Simulation summary

| crystal | case | theory | remark | result |
|---|---|---|---|---|
| Mo in place of Ru at the RuAl(110) / 3C-SiC(111) (Si-terminated) coincidence interface | solute coverage 1 atom per 1.64 nm², 13:20 coincidence cell, 16.1° rotation, SiC strained 0.8% and -1.3% | RPBE | the same calculation in r2SCAN missed its lab check; an idealized interface, with no sites tried inside the SiC | Rice-Wang strengthening energy per solute atom (positive = strengthening, negative = embrittling), solute remaining on the RuAl surface -0.32 eV |
| Mo occupying an Al site at the coincidence-site-lattice Σ3 (112)[11̄0] symmetric tilt boundary in L1_2 Al₃Sc | area per solute atom of 1.64 nm² | GGA-PBEsol | not checked against measurements; the cut leaves faces that lie above the crystal's plain ones | Δ(2γ_int) per solute atom in the Rice-Wang model, solute at its most stable site on either fracture surface (negative = embrittling) 0.46 eV |
| Mn in place of Ni at the NiAl(110) / 3C-SiC(111) (Si-terminated) coincidence interface | solute coverage 1 atom per 1.16 nm², 10:14 coincidence cell, 10.9° rotation, SiC strained 1.4% and -0.6% | r²SCAN | this method missed its lab check; an idealized interface, with no sites tried inside the SiC; may not be fully relaxed; includes a transfer of charge that parted faces wouldn't have | Rice-Wang strengthening energy per solute atom (positive = strengthening, negative = embrittling), solute remaining on the SiC surface 0.74 eV; shift in the work of separation per unit interface area due to segregation, for cleavage leaving the solute on SiC 0.10 J m⁻² |
| Te at the Σ3 symmetric tilt boundary with (111) boundary plane and [11̄0] tilt axis in fcc Cu | area per solute atom of 0.66 nm² | r²SCAN | only its sign was checked against measurements | Δ(2γ_int) per solute atom in the Rice-Wang model, solute at its most stable site on either fracture surface (negative = embrittling) -2.80 eV; change in the Griffith work of interfacial separation due to the solute (most stable site on either fracture surface) -0.68 J m⁻² |
| Mg segregant at the Ta-terminated Ir(111)/WC-type TaN(0001) coincidence interface | solute coverage 1 atom per 1.02 nm², 16:13 coincidence cell, 13.9° rotation, TaN strained 2.7% and 2.7% | GGA-PBEsol | the same calculation in r2SCAN missed its lab check; an idealized interface, with no sites tried inside the TaN; the conductor would break within itself first | Rice-Wang change in cleavage work per impurity atom (negative when embrittling), impurity left on the Ir side of the cleaved interface -0.83 eV |
| Mn in place of Mo at the MoSi₂(110) (tetragonal) / TaN(0001) (WC-type, Ta-terminated) coincidence interface | solute coverage 1 atom per 0.71 nm², 4:9 coincidence cell, 0.1° rotation, TaN strained 2.8% and 2.5% | GGA-PBEsol | the same calculation in r2SCAN missed its lab check; an idealized interface, with no sites tried inside the TaN; the conductor would break within itself first | Rice-Wang strengthening energy per solute atom (positive = strengthening, negative = embrittling), solute remaining on the MoSi₂ surface -0.06 eV |
| IrAl (CsCl prototype), Σ3 (112)[11̄0] symmetric tilt grain boundary, Sn on Ir site | area per solute atom of 0.88 nm² | RPBE | not checked against measurements | Δ(2γ_int) per solute atom in the Rice-Wang model, solute at its most stable site on either fracture surface (negative = embrittling) -4.25 eV |
| Hf solute at the fcc Rh Σ5 (001) twist grain boundary | area per solute atom of 0.72 nm² | GGA-PBEsol | only its sign in r2SCAN was checked against measurements | Δ(2γ_int) per solute atom in the Rice-Wang model, solute at its most stable site on either fracture surface (negative = embrittling) 0.20 eV |
| interfacial Ge at coincident Mo(110)/Ru(0001) | A = 1.05 nm² per solute, coincidence lattice of 15:16 surface meshes, azimuthal rotation 24.7°, Ru strained by 3% and 0.9% | GGA-PBEsol | the same calculation in r2SCAN missed its lab check; an idealized interface, with no sites tried inside the Ru | Rice-Wang change in cleavage work per impurity atom (negative when embrittling), impurity left on the Ru side of the cleaved interface -0.56 eV |
| C54 TiSi₂(001)/Ru(0001) coincidence interface with Mn at a substitutional Si site | 0.79 nm² of interface per impurity atom, 1:3 surface cell coincidence, in-plane misorientation 29.9°, Ru slab strained by 2% and 1.4%, a axis shortest and c axis longest | RPBE | the same calculation in r2SCAN missed its lab check; an idealized interface, with no sites tried inside the Ru; the conductor would break within itself first | Rice-Wang strengthening energy per solute atom (positive = strengthening, negative = embrittling), solute remaining on the TiSi₂ surface -0.79 eV |
| Si_Ti at the Σ5 (310)[001] symmetrical tilt grain boundary in B1 TiN | area per solute atom of 0.57 nm² | GGA-PBEsol | not checked against measurements | Δ(2γ_int) per solute atom in the Rice-Wang model, solute at its most stable site on either fracture surface (negative = embrittling) -0.63 eV |
| Ar solute at the Σ9(114)[11̄0] STGB in bcc Mo | area per solute atom of 0.84 nm² | RPBE | only its sign in r2SCAN was checked against measurements | Δ(2γ_int) per solute atom in the Rice-Wang model, solute at its most stable site on either fracture surface (negative = embrittling) -5.94 eV |
| bcc W Σ5 (310)[001] symmetrical tilt grain boundary with Mg impurity | area per solute atom of 0.79 nm² | GGA-PBEsol | only its sign in r2SCAN was checked against measurements | Δ(2γ_int) per solute atom in the Rice-Wang model, solute at its most stable site on either fracture surface (negative = embrittling) -2.59 eV |
| P substituting for Si at the coincidence interface of tetragonal WSi₂(110) with Si-terminated 3C-SiC(111) | solute coverage 1 atom per 0.71 nm², 4:9 coincidence cell, 0.2° rotation, SiC strained -1.7% and -2.5% | RPBE | the same calculation in r2SCAN missed its lab check; an idealized interface, with no sites tried inside the SiC | Rice-Wang strengthening energy per solute atom (positive = strengthening, negative = embrittling), solute remaining on the WSi₂ surface 0.33 eV |
| Sn at the Rh(111)/TiN(111) coincidence interface with N-terminated TiN | solute coverage 1 atom per 1.00 nm², 16:13 coincidence cell, 13.9° rotation, TiN strained -0.4% and -0.4% | GGA-PBEsol | the same calculation in r2SCAN missed its lab check; an idealized interface, with no sites tried inside the TiN | Rice-Wang change in cleavage work per impurity atom (negative when embrittling), impurity left on the Rh side of the cleaved interface -1.38 eV |
| Ir(111)/Si-terminated 3C-SiC(111) coincidence interface containing Mn | solute coverage 1 atom per 0.77 nm², 4:3 coincidence cell, 30° rotation, SiC strained 1.9% and 1.9% | r²SCAN | this method missed its lab check; an idealized interface, with no sites tried inside the SiC; the conductor would break within itself first | Rice-Wang change in cleavage work per impurity atom (negative when embrittling), impurity left on the Ir side of the cleaved interface 0.03 eV; change in work of separation per unit area (solute on the Ir fracture surface) 0.01 J m⁻² |
| Ni at the coincidence interface of Mo(110) with TiN(001) | one solute atom per 0.84 nm², matched at 12:10 surface cells, rotated by 26.2°, TiN strained by -1.9% and -4.1% | GGA-PBEsol | the same calculation in r2SCAN missed its lab check; an idealized interface, with no sites tried inside the TiN; the fracture surfaces are metastable | Rice-Wang strengthening energy per solute atom (positive = strengthening, negative = embrittling), solute remaining on the TiN surface 3.42 eV |
| Zr at the coincidence interface of Ir(111) with Ti-terminated TiN(111) | one solute atom per 1.02 nm², matched at 16:13 surface cells, rotated by 13.9°, TiN strained by 0.8% and 0.8% | RPBE | the same calculation in r2SCAN missed its lab check; an idealized interface, with no sites tried inside the TiN; the conductor would break within itself first | Rice-Wang strengthening energy per solute atom (positive = strengthening, negative = embrittling), solute remaining on the TiN surface 2.90 eV |
| Co_Cu at the Al-terminated θ-CuAl₂(001)/N-terminated WC-type TaN(0001) coincidence interface | solute coverage 1 atom per 1.08 nm², 3:15 coincidence cell, 15° rotation, TaN strained 0.1% and -3.7% | GGA-PBEsol | the same calculation in r2SCAN missed its lab check; an idealized interface, with no sites tried inside the TaN; the fracture surfaces are metastable; the conductor would break within itself first | Rice-Wang strengthening energy per solute atom (positive = strengthening, negative = embrittling), solute remaining on the CuAl₂ surface -0.26 eV |
| substitutional Ni on Al sites at the Al₃Sc(111)/O-terminated α-quartz SiO₂(0001) coincidence interface | solute coverage 1 atom per 0.87 nm², 3:4 coincidence cell, 30° rotation, SiO₂ strained 1.7% and 1.7% | GGA-PBEsol | the same calculation in r2SCAN missed its lab check; an idealized interface, with no sites tried inside the SiO2; the partner has distorted; a lower structure may exist; the conductor would break within itself first; the fracture surfaces are metastable; the bare oxygen-rich face may have a lower form | Rice-Wang strengthening energy per solute atom (positive = strengthening, negative = embrittling), solute remaining on the Al₃Sc surface 1.07 eV |
| Mn in place of Si at the CoSi(001) (B20) / TiN(111) (Ti-terminated) coincidence interface | solute coverage 1 atom per 1.15 nm², 6:15 coincidence cell, 0° rotation, TiN strained 1.5% and -2.4% | RPBE | the same calculation in r2SCAN missed its lab check; an idealized interface, with no sites tried inside the TiN; the interface was relaxed in a higher electronic state; the conductor would break within itself first | Rice-Wang strengthening energy per solute atom (positive = strengthening, negative = embrittling), solute remaining on the TiN surface 1.96 eV |
| Cu at the coincidence interface of Mo(110) with Ti(0001) | one solute atom per 1.05 nm², matched at 15:14 surface cells, rotated by 0.4°, Ti strained by 1.4% and -0.6% | r²SCAN | this method missed its lab check; an idealized interface, with no sites tried inside the Ti; the partner has distorted; may depend strongly on the coverage; the host has moments that may be an artifact | Rice-Wang change in cleavage work per impurity atom (negative when embrittling), impurity left on the Mo side of the cleaved interface 0.61 eV; change in work of separation per unit area (solute on the Mo fracture surface) 0.09 J m⁻² |
| Sb substituting for Si at the coincidence interface of tetragonal MoSi₂(110) with Ti(0001) | A = 0.71 nm² per solute, coincidence lattice of 4:9 surface meshes, azimuthal rotation 0.1°, Ti strained by 2.8% and 2.5% | RPBE | the same calculation in r2SCAN missed its lab check; an idealized interface, with no sites tried inside the Ti; a lower structure may exist; a lower, rearranged form isn't counted; the conductor would break within itself first | Rice-Wang change in cleavage work per impurity atom (negative when embrittling), impurity left on the Ti side of the cleaved interface -1.93 eV |
| Au segregant at the Ti-terminated Ru(0001)/TiN(111) coincidence interface | solute coverage 1 atom per 1.01 nm², 16:13 coincidence cell, 13.9° rotation, TiN strained 0.3% and 0.3% | RPBE | the same calculation in r2SCAN missed its lab check; an idealized interface, with no sites tried inside the TiN; the conductor would break within itself first | Rice-Wang strengthening energy per solute atom (positive = strengthening, negative = embrittling), solute remaining on the TiN surface -1.57 eV |
| B substituting for Si at the coincidence NiSi₂–α-quartz interface (Si-terminated NiSi₂(111), O-terminated SiO₂(0001)) | solute coverage 1 atom per 0.88 nm², 7:4 coincidence cell, 19.1° rotation, SiO₂ strained 2.4% and 2.4% | RPBE | the same calculation in r2SCAN missed its lab check; an idealized interface, with no sites tried inside the SiO2; the partner has distorted; the conductor would break within itself first; the bare oxygen-rich face may have a lower form | Rice-Wang strengthening energy per solute atom (positive = strengthening, negative = embrittling), solute remaining on the NiSi₂ surface 0.13 eV |
| Sb substituting for Si at the coincidence interface of tetragonal MoSi2(110) with two sheets of graphene | one solute atom per 0.71 nm², matched at 4:13 surface cells, rotated by 13.9°, graphene strained by 2.1% and 1.8% | r2SCAN+rVV10 | the same calculation in r2SCAN missed its lab check; an idealized interface, with no sites tried inside the graphene | change in work of separation per solute atom (Rice-Wang model, solute left on the graphene surface, negative for embrittlement) 3.29 eV; change in the work of separation per unit area with the solute on the graphene fracture surface 0.75 J m⁻² |
| Mo-for-Al substitution at the (211) twin boundary in θ-CuAl₂ | area per solute atom of 0.74 nm² | RPBE | not checked against measurements | Δ(2γ_int) per solute atom in the Rice-Wang model, solute in the as-cleaved position (negative = embrittling) 1.54 eV |
| Mn substituting for Ti at the coincidence interface of C54 TiSi2(001) with Ta-terminated WC-type TaN(0001) | one solute atom per 1.38 nm², matched at 7:19 surface cells, rotated by 4.2°, TaN strained by -1.2% and -1.8%, with a the shortest axis and c the longest | RPBE | the same calculation in r2SCAN missed its lab check; an idealized interface, with no sites tried inside the TaN; the conductor would break within itself first | Rice-Wang strengthening energy per solute atom (positive = strengthening, negative = embrittling), solute remaining on the TaN surface 0.97 eV |
| P substituting for Mo at the coincidence interface of tetragonal MoSi₂(110) with Si-terminated 3C-SiC(111) | solute coverage 1 atom per 0.71 nm², 4:9 coincidence cell, 0.1° rotation, SiC strained -2% and -2.3% | RPBE | the same calculation in r2SCAN missed its lab check; an idealized interface, with no sites tried inside the SiC | Rice-Wang strengthening energy per solute atom (positive = strengthening, negative = embrittling), solute remaining on the MoSi₂ surface -1.07 eV |
| phosphorus on Al sites in the Al₃Sc(111) / Ti-terminated TiN(111) coincidence interface | solute coverage 1 atom per 0.87 nm², 1:4 coincidence cell, 0° rotation, TiN strained -3.4% and -3.4% | r²SCAN | this method missed its lab check; an idealized interface, with no sites tried inside the TiN; the conductor would break within itself first | Rice-Wang strengthening energy per solute atom (positive = strengthening, negative = embrittling), solute remaining on the TiN surface -0.60 eV; shift in the work of separation per unit interface area due to segregation, for cleavage leaving the solute on TiN -0.11 J m⁻² |
| Ta substituting for Si at the coincidence interface of Si-terminated CoSi2(111) with N-terminated WC-type TaN(0001) | one solute atom per 0.86 nm², matched at 7:12 surface cells, rotated by 10.9°, TaN strained by -2.2% and -2.2% | RPBE | the same calculation in r2SCAN missed its lab check; an idealized interface, with no sites tried inside the TaN; a lower structure may exist; the clean interface may be only metastable; the conductor would break within itself first; the fracture surfaces are metastable | Rice-Wang strengthening energy per solute atom (positive = strengthening, negative = embrittling), solute remaining on the CoSi₂ surface 1.20 eV |
| Σ3 (111)[11̄0] symmetric tilt grain boundary in CsCl-type NiAl with interstitial O | area per solute atom of 0.57 nm² | r²SCAN | not checked against measurements; the fracture surfaces are metastable | Δ(2γ_int) per solute atom in the Rice-Wang model, solute in the as-cleaved position (negative = embrittling) -1.14 eV; areal change in separation energy caused by the solute, with no solute rearrangement to other sites on the fracture surface -0.32 J m⁻²; ΔE_FS, interstitial solute from bulk NiAl to the cleaved surface, solute not relocated after cleavage (negative if bound) -2.55 eV |